Calculated properties

YbNiIn2 in Cmcm | DFT (PBEsol) | heat of formation: -0.4 eV atom⁻¹